First-principles data

At the r2SCAN + T-matrix and Boltzmann transport level, F at the C position (F$_\text{C}$) in β-SiC (charge state +3, free-carrier scattering neglected, defect concentration 1 × 10²⁰ cm⁻³, T = 300 K, RTA) (remark: this method missed its lab check on dopants that give free carriers; the defect's scattering is probably a little low; rough, as a distortion around the defect is nearly unstable) shows a phonon frequency (below which 50% of the heat is carried) of 2.7 THz and a phonon mean free path (below which 50% of the heat is carried) of 610 nm.
At the r2SCAN+rVV10 level, a polar tetragonal (P4mm) BaTiO$_{3}$(001) slab between the (001) faces of two short-circuited aluminum electrodes (17 cation planes thick, ending in TiO2, fcc Al strained to fit the film, abrupt single-domain model, at the interface that the polarization points toward) (remark: not checked against measurements) shows an areal density of contacts from the film's O to the electrode's Al of 12.7 per nm², a shortest length of contacts from the film's O to the electrode's Al of 1.89 Å, a mean length of contacts from the film's O to the electrode's Al of 1.89 Å, an areal density of contacts from the film's Ti to the electrode's Al of 25.4 per nm², a shortest length of contacts from the film's Ti to the electrode's Al of 2.81 Å and a mean length of contacts from the film's Ti to the electrode's Al of 2.81 Å.
According to LC-ωPBE-D3(BJ)/SMD//B3LYP-D4 with no outer waters, the aqueous equilibrium [Ni(H2O)6]²⁺ + C2H2N3⁻ ⇌ [Ni(C2H2N3)(H2O)5]⁺ + H2O (ligand, in any protonation state: 1,2,4-triazole) (remark: the same calculation in ωB97M-V/SMD missed its lab check; the method's mean absolute error on like measurements is 8.8 log units) has a log10 of the binding constant at 25 °C of 12.4.
At the DFT-HSE06 level, Hf$_{5}$CuPb$_{3}$ (space group P6$_{3}$/mcm) (geometry optimized at the r²SCAN level) shows a product ρλ of resistivity and mean free path (constant mean free path, along a) of 36.0 ×10⁻¹⁶ Ω m², a product ρλ of resistivity and mean free path (constant mean free path, along c) of 10.1 ×10⁻¹⁶ Ω m² and a product ρλ of resistivity and mean free path (constant mean free path, from the conductivity's mean over directions) of 19.4 ×10⁻¹⁶ Ω m².
At the ωB97M-V/SMD//B3LYP-D4 with no outer waters and a literature proton hydration energy level, the acid dissociation [Pd(OH)$_{4}$(H$_{2}$O)$_{2}$] ⇌ [Pd(OH)$_{5}$(H$_{2}$O)]⁻ + H⁺ in water (remark: this method missed its lab check; the method's mean absolute error on like measurements is 4.1 log units) shows a pKa at 25 °C of 4.9 and a standard Gibbs energy of reaction at 25 °C of 28.1 kJ/mol.
According to ωB97M-V//ωB97X-D3(BJ), the gas-phase dissociative electron attachment e⁻ + P(NMe2)2 → P(NMe2)⁻ + NMe2 (remark: not checked against measurements) has a thermochemical threshold energy at 0 K of 2.15 eV.
At the DFT-r2SCAN level, the contact between two (001) faces of C54-phase TiSi$_{2}$ with 11.9 interfacial nitrogen atoms per square nanometer (bottom → top, 0° between close-packed rows, axes a < b < c) (remark: an idealized interface) shows a mean Bader charge of the interlayer's N atoms of -2.20 e, a shortest N-Si distance of 1.71 Å and a shortest N-Ti distance of 2.09 Å.
At the ωB97M-V//ωB97X-D3(BJ) level, the gas-phase ligand exchange IrF6 + SiH2Cl2 → IrHF5 + SiHCl2F (remark: not checked against measurements; strong spin-orbit coupling is left out) shows a reaction enthalpy at 298 K of -161.2 kJ/mol, a Gibbs energy of reaction at 100 °C and 1 bar of -174.7 kJ/mol, a Gibbs energy of reaction at 200 °C and 1 bar of -177.9 kJ/mol, a Gibbs energy of reaction at 300 °C and 1 bar of -181.1 kJ/mol and a Gibbs energy of reaction at 400 °C and 1 bar of -184.2 kJ/mol.
According to r2SCAN+rVV10, the etch step (*O)2SiF2 + ClF3(g) → (*O)SiF3 + *OClF2 (ClF3 breaking the Si-O back bond; once the site has reacted with 1 HF) on α-cristobalite SiO$_{2}$(101) surface with a coverage of 4.9 F/nm² (1.63 nm² surface cell) (remark: this method missed its lab check on barriers; a lower path may exist) has an activation barrier (from the adsorbed state) of 0.78 eV, a transition-state energy (relative to the separated reactants) of 0.43 eV and an overall barrier (largest rise from any state to a later one) of 0.78 eV.
At the PBEsol on r2SCAN+rVV10 geometries level, a free-standing (011) film of 8 cation layers cut from polar orthorhombic (Pca21) Hf0.5Zr0.5O2 (polar axis c, Hf and Zr in alternate planes, with 2 × (F⁻ added on the positive face and O replaced by F on the negative face) per 37 Å² cell, faces named by its polarization as cut) (remark: not checked against measurements; the film left that phase as it relaxed, and what it became depends on the search; rough, as the bare film leaves this phase) shows an energy change from the bare film (per pair of charges put on the faces, taking up HF and giving off H2O, negative if favorable) of -1.526 eV.
According to r2SCAN+rVV10//rev-vdW-DF2, the CH$_{2}$CCH$_{2}$* → CH$_{2}$C* + CH$_{2}$* reaction on silicon-terminated IrSi(011) (axes b < a < c) (remark: not checked against measurements) has a reaction energy (each species adsorbed separately) of 0.49 eV.
According to LAK on r2SCAN geometries, a Zn atom (bonded to 5 O at 2.00 to 2.18 Å) in amorphous InGaZnO4 of low density (5.24 g/cm³) (defect-free, quenched sample 2) (remark: such values missed their lab check; a learned potential made the glass; the sign means little, as η is near 1) has a quadrupole coupling C_Q of ⁶⁷Zn of -20.7 MHz.
At the PBE0-D3(BJ) level, the gas-phase reaction SbF3 + NH3 → SbF2(NH2) + HF (remark: not checked against measurements) shows a reaction enthalpy at 298 K of 55.4 kJ/mol and a reaction entropy at 298 K and 1 bar of 11 J/(mol K).
According to transition-state theory on RPBE with PBEsol's prefactor, stepped Cu(100) with a single Cu adatom and a close-packed step having W at every second edge position (remark: the same calculation in r2SCAN+rVV10 missed its lab check on barriers; the added element's arrangement is assumed) has a rate per path of descending the step by a hop (25 °C) of 40000 s⁻¹, a rate per path of descending the step by a hop (100 °C) of 1.6e+06 s⁻¹, a rate per path of descending the step by a hop (250 °C) of 1.1e+08 s⁻¹ and a rate per path of descending the step by a hop (400 °C) of 1.1e+09 s⁻¹.
According to DFT (LDA), rs-MgO (16-f.u. supercell, 4 Mg replaced with Be) (lowest-energy config. found, stress σ = 0) (remark: not checked against measurements) has an energy relative to 0.75 rock-salt MgO + 0.25 wurtzite BeO of 258.6 meV per formula unit.
At the rev-vdW-DF2 level, the reaction IrO(CH2CHCHCH2)* → IrO* + CH2CHCHCH2* on Ir(111) shows a Ir-C distance in the transition state (breaking bond) of 2.43 Å, a magnitude of the transition state's imaginary frequency (rigid slab) of 78 cm-1, a net Bader charge on the adsorbate in the transition state of -0.25 e and a zero-point correction to the forward barrier of -0.09 eV.
According to ωB97X-V, the post-reaction complex in the gas-phase reaction of MoCl$_{5}$ with Si(NH$_{2}$)$_{3}$ to give MoCl$_{4}$ and SiCl(NH$_{2}$)$_{3}$ (triplet; second reactant: a molecular model of a K centre, which is a threefold Si with an unpaired electron; surface modeled: silicon nitride) has a Mo-Cl distance (bond that the reaction breaks) of 4.52 Å, a Mo-Cl Mayer bond order (bond that the reaction breaks) of 0.00, a Si-Cl distance (bond that the reaction forms) of 2.03 Å and a Si-Cl Mayer bond order (bond that the reaction forms) of 1.25.
According to RPBE//r2SCAN+rVV10, the reaction GeH4(g) + H* → GeH3* + H2(g) (exchange with a surface group; the two bonds swap partners) at a surface Si atom on H-covered Si(001)-2×1, strained by +3.0% in its plane (2.51 nm² cell) (remark: not checked against measurements; a lower path may exist) has an activation barrier (from the adsorbed state) of 2.43 eV, a transition-state energy (relative to the separated reactants) of 2.60 eV, a reverse barrier (from the adsorbed products) of 2.68 eV and an overall barrier (largest rise from any state to a later one, desorption included) of 2.60 eV.
At the ωB97X-D3(BJ) level, gaseous RuH2(CO)4⁻ (doublet, anion of: tetracarbonyldihydridoruthenium) shows a lowest Hirshfeld spin population on one H atom of 0.00, a highest Hirshfeld spin population on one H atom of 0.01, a lowest Hirshfeld spin population on one carbonyl ligand of 0.04 and a highest Hirshfeld spin population on one carbonyl ligand of 0.67.
At the r2SCAN+rVV10 level, the tetragonal polymorph of ZrO$_{2}$ (P42/nmc) with germanium replacing 6.25% of the host cations (-1% biaxial strain relative to the polar phase's (001) plane, lowest-energy orientation for this phase, one Zr$_{30}$Ge$_{2}$O$_{64}$ SQS cell) (remark: not checked against measurements) shows a calculated band gap (counting any defect levels) of 4.73 eV.
According to DFT-r2SCAN, an O atom (bonded to 1 In, 1 Ga and 2 Zn; 3.82 Å from the defect) at interstitial H (charge +1; as a hydroxyl; nearest metals In at 2.5 Å, Zn at 2.5 Å, Zn at 2.5 Å, Ga at 2.7 Å and Ga at 3.0 Å) in amorphous 3:1:2 indium-gallium-zinc oxide (remark: such values missed their lab check; a learned potential made the glass) has a quadrupole coupling C_Q of ¹⁷O of 2.82 MHz and a field-gradient asymmetry η of 0.65.
According to ωB97X-D3(BJ), the reactant complex of the gas-phase ligand exchange WO2Cl2 + Al(CH3)3 → WO2(CH3)Cl + Al(CH3)2Cl (singlet) has a W-Cl distance (bond that the reaction breaks) of 2.27 Å, a W-Cl Mayer bond order (bond that the reaction breaks) of 1.14, a Al-C distance (bond that the reaction breaks) of 2.10 Å, a Al-C Mayer bond order (bond that the reaction breaks) of 0.62, a W-C distance (bond that the reaction forms) of 2.51 Å and a W-C Mayer bond order (bond that the reaction forms) of 0.46.
According to PBEsol + non-self-consistent spin-orbit coupling on rescaled r2SCAN geometries, an isolated 0.37 nm thick (10-10) slab of NbSi$_{2}$ (space group P6$_{2}$22) ([0001] transport at 300 K, 5-atomic-layer slab with two Si-terminated surfaces, each cleaved 0.66 Å above the underlying Si layer) (remark: not checked against measurements) has a ballistic conductance per width of 1.56 G₀/nm, a ballistic conductance per cross-sectional area of 0.329 ×10¹⁵ S/m², a ratio to the bulk's ballistic conductance per area of 0.937 and a ratio to the bulk's conductivity (at the same constant relaxation time) of 0.885.
At the DFT-r2SCAN level, a N interstitial (N$_\text{i}$) in PtAl$_{2}$ (space group Fm-3m) (lowest-energy site, N coordinated by 4 Al and 1 Pt) shows a shortest N-Al distance of 2.00 Å, a shortest N-Pt distance of 2.06 Å and a distance of N from the nearest ideal Pt site of 1.47 Å.
At the r2SCAN ΔSCF level, an N atom (bonded to 6 Ti at 2.11 to 2.14 Å; 3.5 Å from the defect's centre; 4.3 Å into the electrode from the electrode's outer plane) at interstitial H (3.2 Å into the electrode from the electrode's outer plane) in a stack of amorphous HfO2 between TiN(001) electrodes with 5.2 more O per nm² (remark: atoms' shifts narrowly missed their lab check; one small model of the interface; the stack has a lower, rebuilt form) shows a core-level N 1s binding-energy shift (relative to the same atom without the defect) of -0.05 eV.
According to transition-state theory on r2SCAN+rVV10, one Xe atom in SiOCN glass (H atomic fraction 11%, model stoichiometry Si$_{40}$O$_{40}$N$_{18}$C$_{10}$H$_{14}$) (at the bottleneck in one glass model, encircled by 8 Si, 1 C, 2 N and 5 O atoms, centred 2.14 Å from the closest atom of the undistorted host, tightest contact 2.49 Å from guest Xe to host H) (remark: not checked against measurements; the glass is a bond-switching model; may hold only below about 10^4 Pa; uncertain by an order of magnitude or more; a real film may be far more permeable) has a log10 of the permeability in mol/(m s Pa) (that cell's, dilute gas, 25 °C) of -40.3.
At the ωB97M-V/C-PCM//B3LYP-D4 level, Ge-Si bond breaking by HF(aq) in SiGe modeled as a Ge(SiH$_{3}$)$_{2}$F-SiH$_{3}$ cluster (3 extra explicit H2O, [etchant] = 1 M, associative pathway) (remark: this method missed its lab check; ωB97M-V's barriers for Ge and SiGe are far above those from measured etch rates) shows a Gibbs energy barrier at 25 °C (largest rise from the reactants or any minimum reached first) of 166.2 kJ/mol and a log10 of the Eyring rate per bond in s⁻¹ (25 °C, 1 mol/L of etchant) of -16.3.
According to r2SCAN + Landauer transport, W substituting for Si at the Σ11 (113)[1-10] symmetric tilt grain boundary in fluorite CoSi$_{2}$ (solute concentration per unit boundary area: 1.07 nm⁻²) (remark: this method missed its lab check on pure metals' clean boundaries; may not be converged) has a specific resistance added to the clean boundary's of 0.74 fΩ m², a specific resistance of 2.72 fΩ m², a mean electron reflection probability of 68.6 % and a Landauer conductance per area of 0.2519 ×10¹⁵ S/m².
According to DFT-HSE06, the tetragonal polymorph of Hf$_{0.5}$Zr$_{0.5}$O$_{2}$ (P42/nmc) with cerium replacing 3.12% of the host cations (fully relaxed, single Zr$_{16}$Hf$_{15}$CeO$_{64}$ SQS) (remark: not checked against measurements) has a mean optical permittivity of 4.64.
According to r2SCAN+rVV10, the 180° domain wall on (010) in polar orthorhombic (Pca21) ZrO2 (with the tetragonal pattern reversed and the polar layers shifted by half a cell, strained across the polar axis by 0% along a and -1.5% along b) has a mean bond length of Zr (inside a domain) of 2.154 Å, a mean bond length of Zr (at the wall) of 2.156 Å and a mean bond length of Zr (at the moving wall's transition state) of 2.231 Å.
At the DFT-HSE06 level, oxygen vacancy in amorphous In–Ga–O (In:Ga = 2:1) (180-atom supercell, sample 5, E$_{F}$ at the CBM, referenced to ½O$_{2}$) (remark: a learned potential made the glass; not checked against measurements; corrected for the glass's own relaxation) shows a formation energy at the most stable site (charge +2) of 1.10 eV.
At the r2SCAN+rVV10 level, polar orthorhombic (Pca21) Hf0.5Zr0.5O2 (stress-free, one quasi-random Hf16Zr16O64 cell, uniform polarization reversal with oxygen crossing the cation planes, through Pbcm) (remark: not checked against measurements) shows a switching barrier of 148.2 meV per formula unit and a spontaneous polarization (half the charge switched along c) of 67.3 μC/cm².